DFT results

[GGA-PBE] WTiO4 [#30], ε_[100] = -1.6%, uniaxial: density of states within about 0.4 eV of the Fermi energy = 0.632 states/eV per atom, strain energy = 1.979 meV per atom, uniaxial tensile stress (negative in compression) = -3.950 GPa
[GGA-PBEsol] ordered Pt2Ge0.25Si0.75 [#44], under an applied pressure of 4 GPa: density of states within about 0.4 eV of the Fermi energy = 0.357 states/eV per atom
[PBE+D3(BJ)] SnGeGaSb3Te8 [#6], ε_[010] = +2.4%, uniaxial: density of states within about 0.4 eV of the Fermi energy = 0.419 states/eV per atom, uniaxial tensile stress (negative in compression) = 0.861 GPa
[rSCAN] YBi2 [#64], [001]–[100] shear strain: +3.6%: density of states within about 0.4 eV of the Fermi energy = 0.385 states/eV per atom
[PBE+D3(BJ)] AlTaSe4 [#187], under an applied pressure of 1 GPa: density of states within about 0.4 eV of the Fermi energy = 0.672 states/eV per atom
[BLYP] PtSn3P2 [P1]: density of states within about 0.4 eV of the Fermi energy = 0.178 states/eV per atom
[GGA-PBE] RuIrCu6Al8 [#65], ε_[100] = -0.5%, uniaxial: density of states within about 0.4 eV of the Fermi energy = 0.291 states/eV per atom, strain energy = 0.082 meV per atom, uniaxial tensile stress (negative in compression) = -0.500 GPa
[LDA] V4Ni4SnSi3 [P-43m], -2.4% uniaxial strain along [111] (remark: doubtful): density of states within about 0.4 eV of the Fermi energy = 0.959 states/eV per atom, spin polarization P close to the Fermi level = 67.54 %